Computed values

At the TM level, orthorhombic SrGa2Al4 (space group No. 65) shows an E_form of -0.21 eV/atom.
According to r2SCAN+D3(BJ), Co2AsPO8 (space group P-1) has an E_form of -1.47 eV/atom.
At the rVV10 level, triclinic ZnTlAlSe2STe (space group No. 1) (remark: doubtful: it includes the strain energy of another functional's geometry) shows an E_form of -0.52 eV/atom.
At the DFT-PBEsol level, hexagonal CsAlSi (space group No. 187) shows an E_form of 0.00 eV/atom.